First-principles data

Q: What does HSE06 on r²SCAN geometries give for a Ga atom (bonded to 4 O; 3.48 Å from the defect) at interstitial H (charge +1; as a hydroxyl; nearest metals Zn at 2.3 Å, Ga at 2.4 Å, In at 2.5 Å, In at 2.8 Å and Zn at 3.0 Å) in amorphous InGaZnO4 (cooled at 3 K/ps) (remark: such values missed their lab check; a learned potential made the glass; includes a lasting rearrangement of the glass)?
A: The quadrupole coupling C_Q of ⁷¹Ga is 7.1 MHz.